| formula | system | theory | remark | result |
|---|---|---|---|---|
| W(110) (clean surface) | reaction [C6H5O3P]H* + MoCl5 → [C6H5O3P]MoCl4* + HCl at a full inhibitor layer of phenylphosphonic acid (bound by PhPO3H2 → PC6H6O3* + ½ H2; 2.0 per nm²), simulation cell cross-section 1.48 nm² | optB88-vdW//r2SCAN+rVV10 | not checked against measurements | transition-state energy relative to the separated reactants -1.85 eV; reaction energy before product desorption, relative to the separated reactants -1.98 eV; overall energy change of reaction from isolated reactants to isolated products -1.59 eV |
| m-HfO2(-111) with surface hydroxyls present as bridging OH (2.3 nm⁻²) and terminal OH (2.3 nm⁻²) | reaction O-H* + MoO2Cl2 → O-MoO2Cl* + HCl at a full inhibitor layer of (dimethylamino)trimethylsilane (bound by SiMe3(NMe2) + H* → SiC3H9* + C2H7N; 3.1 per nm²), less one molecule per cell,, simulation cell cross-section 1.31 nm² | ωB97M-V//r2SCAN+rVV10 | not checked against measurements; a lower path may exist; the reference layer relaxed to a lower form; the top may be a constrained point on the way into the layer | transition-state energy relative to the separated reactants -0.26 eV; ETS(inhibited) − ETS(uninhibited), each at its best site 1.47 eV |
| amorphous SiO2 with 4.1 OH per nm² | reaction O-[C5H10F3Si]* + Ru(EtCp)2 → O-Ru(EtCp)* + [C5H10F3Si]EtCp (Ru(EtCp)2 = bis(ethylcyclopentadienyl)ruthenium) at a full inhibitor layer of (dimethylamino)dimethyl(3,3,3-trifluoropropyl)silane (bound by SiMe2(C2H4CF3)(NMe2) + H* → SiC5H10F3* + C2H7N; 2.1 per nm²), 1.45 nm² cell | r2SCAN+rVV10 | not checked against measurements; a higher saddle may lie on the way; one patch of a glass that a learned potential made; the slab has a lower form | transition-state energy relative to the separated reactants 2.74 eV; activation energy from the adsorbed state 3.55 eV |
| bare (100) face of TiN | reaction [C8H17S]* + Ru(EtCp)2 → EtCp* + [C8H17S]Ru(EtCp) (Ru(EtCp)2 = bis(ethylcyclopentadienyl)ruthenium) at a full inhibitor layer of 1-octanethiol (bound by OctSH → C8H17S* + ½ H2; 5.6 per nm²), simulation cell cross-section 1.78 nm² | optB88-vdW//r2SCAN+rVV10 | not checked against measurements; from a constrained structure, not a true saddle | transition-state energy relative to the separated reactants 12.77 eV |
| Cu(111) (clean surface) | reaction [C4H9S]* + CoCp(CO)2 → C5H5* + [C4H9S]Co(CO)2 (CoCp(CO)2 = dicarbonyl(cyclopentadienyl)cobalt) at a full inhibitor layer of butanethiol (bound by BuSH → C4H9S* + ½ H2; 6.1 per nm²), simulation cell cross-section 1.48 nm² | rev-vdW-DF2//r2SCAN+rVV10 | not checked against measurements; an inhibitor lifts off the surface, over an unknown barrier; from a constrained structure, not a true saddle; its electronic state is in doubt | transition-state energy relative to the separated reactants 3.37 eV; activation energy from the adsorbed state 3.72 eV |
| Ru(0001) (clean surface) | reaction Ru(acac)3 → Ru(acac)2* + acac* (Ru(acac)3 = tris(acetylacetonato)ruthenium) at a full inhibitor layer of butanethiol (bound by BuSH → C4H9S* + ½ H2; 5.7 per nm²), less one molecule per cell,, simulation cell cross-section 1.57 nm² | rev-vdW-DF2//r2SCAN+rVV10 | not checked against measurements; a structure isn't fully relaxed; a surface atom is drawn up, over an unknown barrier; from a constrained structure, not a true saddle | transition-state energy relative to the separated reactants 5.57 eV; activation energy from the adsorbed state 6.38 eV; ETS(inhibited) − ETS(uninhibited), each at its best site 8.69 eV |
| amorphous Al2O3 film surface with an areal OH density of 7.2/nm² | reaction [C5H7O2]* + Hf(NMe2)4 → NMe2* + [C5H7O2]Hf(NMe2)3* (Hf(NMe2)4 = tetrakis(dimethylamido)hafnium) at a full inhibitor layer of acetylacetone (enol) (bound by Hacac + OH* → C5H7O2* + H2O; 3.6 per nm²), simulation cell cross-section 1.11 nm² | ωB97M-V//r2SCAN+rVV10 | not checked against measurements; from a constrained structure, not a true saddle; one patch of a glass that a learned potential made; the slab has a lower form; the top may be a constrained point on the way into the layer | transition-state energy relative to the separated reactants 1.29 eV |